[PBEsol] rubidium lanthanum selenide (RbLaSe2) (space group P-3m1) (remark: without LO-TO splitting): top optical phonon = 167 cm-1
[r2SCAN] strontium zinc oxide (space group R-3m): energy of formation = -2.10 eV/atom